InAlBSb3 (space group #44), (010) surface, 6.2 Å film by v2-sregTM => N(E) within ~0.2 eV of E_F 0.205 states/eV per atom
Ba2TaRuO6 (space group P4/mmm), neutral C interstitial, 30-atom cell by BEEF-vdW => N(E) within ~0.4 eV of E_F 0.133 states/eV per atom, spin polarisation of the electronic states near the Fermi level -36.00 %, total magnetization of the cell 1 Bohr magnetons, maximum spin magnetic moment on a single atom 0.546 Bohr magnetons
Hf6PtIn2 intermetallic (space group #189), neutral Hf_In center, 27-atom cell, from the pure elements by r²SCAN => formation energy 0.9 eV
Hf2Ni4ZnAl intermetallic (space group #164) by HSE06 => N(E) within ~0.4 eV of E_F 0.466 states/eV per atom
AgAl3AsPTe2 (space group #24) by HSE06 => CBM effective mass 0.38 m_0
Mg2PdIn intermetallic (space group #123) by PBEsol => compression modulus 76 GPa
PdAuAg4 intermetallic (space group #12) by r²SCAN => N(E) within ~0.4 eV of E_F 0.270 states/eV per atom
Au5Sn (space group R32), W substituting for Au (next to 9 Au and 3 Sn), 1 in 20 by PBEsol => lattice parameter a 5.084 Å, c 14.33 Å, average distance from the dopant site to its 12 nearest neighbors 2.895 Å, relative change in mean atomic volume -0.346 %
TiPdSi (space group Pnma), Mg substituting for Ti, 1 in 8 by LDA (remark: doubtful: it includes the strain energy of another functional's geometry) => substitutional energy 1.4 eV
Hf2ZrS4Se2 (space group #156), Br_Se center (next to 3 Hf), 1 in 8 by r²SCAN+D3(BJ) (remark: doubtful) => total magnetization of the cell 0.215 Bohr magnetons, maximum spin magnetic moment on a single atom 0.027 Bohr magnetons
scandium iron germanide ScFeGe (space group #129), Co_Fe center, 1 in 8 by HSE06 => N(E) within ~0.4 eV of E_F 0.328 states/eV per atom, spin polarisation of the electronic states near the Fermi level -38.49 %, total magnetization of the cell 21.04 Bohr magnetons, maximum spin magnetic moment on a single atom 2.995 Bohr magnetons
CrZr2TaC4 (space group Cmmm), neutral C vacancy (next to 1 Cr, 1 Ta and 4 Zr), 32-atom cell, from the pure elements by r²SCAN => formation energy 0.9 eV